Calculated properties

| Compound | Space group | Case | Theory | Remark | Result |
|---|---|---|---|---|---|
| Ti4O2PSe | P-6m2 | on the lattice of Ti4C2PSe | r²SCAN | - | average DOS within approximately ±0.2 eV of the Fermi level 0.692 states/eV per atom |
| Ta6MoRh | Cmmm | - | GGA-PBEsol | - | lowest Γ-point phonon frequency excluding acoustic modes (imaginary reported as negative) 110.4 cm⁻¹; electron-phonon interaction constant lambda 0.362; electronic mean free path ℓ at room temperature 8.558 nm |
| GaH3 | Immm | - | HSE06+D3(BJ) | doubtful: it includes the strain energy of another functional's geometry | heat of formation 0.32 eV/atom |
| Cd2MgZn3Se6 | P1 | on the lattice of Cd2MgZn3S6 | GGA-PBEsol | - | average high-frequency dielectric constant 6.869; polarization-averaged long-wavelength refractive index 2.621 |
| In3BP3Sb | Amm2 | - | GGA-PBEsol | - | mean atomic volume 23.3 Å3/atom |
| Na2ZnSnSeTe3 | Cm | - | r²SCAN | - | mean atomic volume 34.0 Å3/atom |
| ScTiV2P2 | I4mm | - | r²SCAN | without LO-TO splitting | highest optical phonon frequency at Γ 399 cm⁻¹ |
| YCu3P | I4mm | - | HSE | - | second-order elastic constant C33 132.2 GPa; second-order elastic constant C44 50.69 GPa; VRH Poisson's ratio 0.324; v_L (polycrystal) 5.025 km/s; polycrystalline transverse sound velocity 2.562 km/s; θ_D from the mean sound velocity 342.4 K |